Calculated properties

[DFT (PBEsol)] NbMo7 (Im-3m, #229): mean density of states in a window of roughly ±0.2 eV centred on EF = 0.574 states/eV per atom
[DFT (PBE)] Fe7Ni (Cmmm, #65): mean density of states in a window of roughly ±0.2 eV centred on EF = 1.098 states/eV per atom, spin polarization ratio near the Fermi energy = -16.63 %, maximum local spin moment = 2.476 μB